DD-PBE0 on HSE06 geometries gives the Al-Ga pair (Al_Si–Ga_Si) in diamond cubic Si (charge -1, spin 1/2, about C3v symmetry, nucleus: Si with 3 Si at 2.34 to 2.36 Å and 1 Ga at 2.37 Å, 2.37 Å from the atom with the most spin, mean of 3 alike) (remark: the isotropic part lacks core polarization) a Fermi-contact hyperfine coupling a for silicon-29 of -3.48 MHz and an axial component b of the ²⁹Si hyperfine tensor (A∥ = a + 2b) of -3.01 MHz.
DD-PBE0 on HSE06 geometries predicts that the O-vacancy pair (O_C–V_Si) in 4H-SiC (4H polytype, charge +1, spin 3/2, on the hexagonal site of C and the quasi-cubic site of Si, about Cs symmetry, nucleus: Si with 4 C at 1.85 to 1.89 Å, 1.85 Å from the atom with the most spin, mean of 4 alike) (remark: a state with opposed spins is lower; not HSE06's ground state; the isotropic part lacks core polarization) has a Fermi-contact hyperfine coupling a for silicon-29 of 9.80 MHz and an axial component b of the ²⁹Si hyperfine tensor (A∥ = a + 2b) of 0.24 MHz.
r2SCAN on HSE06 geometries gives the Al-C pair (Al_Si–C_Si) in beta-Si3N4 (charge 0, spin 1/2, about C1 symmetry, nucleus: Si with 4 N at 1.71 to 1.75 Å, 3.32 Å from the atom with the most spin) (remark: the isotropic part lacks core polarization) a Fermi-contact hyperfine coupling a for silicon-29 of 6.87 MHz and an axial component b of the ²⁹Si hyperfine tensor (A∥ = a + 2b) of -0.66 MHz.